Calculated properties

Compound; Symmetry; Theory; Result
W3Mo; Immm; PBEsol+SOC; "plasma energy (a) 7.1 eV; plasma energy (b) 7.1 eV; plasma energy (c) 7.1 eV"
In1 Ni1 Th1; P-62m; PBEsol+SOC; "plasma energy 2.7 eV; root mean square Fermi speed 0.32 ×10⁶ m/s; states of both spins at Fermi level 0.58 per eV per atom; electron phonon coupling lambda 0.41; transport electron phonon coupling 0.40; phonon energy below which half of the transport coupling lies 10 meV"
hafnium dodecaboride; Fm-3m; DFT (r2SCAN); "plasma energy 6.7 eV; root mean square Fermi speed 1.21 ×10⁶ m/s; states of both spins at Fermi level 0.09 per eV per atom; electron phonon coupling lambda 0.99; transport electron phonon coupling 1.23; phonon energy below which half of the transport coupling lies 6.7 meV"
Fe1 P1 Ta1; Pnma; PBEsol+SOC; "plasma energy 1.7 eV; root mean square Fermi speed 0.24 ×10⁶ m/s; states of both spins at Fermi level 0.25 per eV per atom; electron phonon coupling lambda 0.14; transport electron phonon coupling 0.15; phonon energy below which half of the transport coupling lies 27 meV"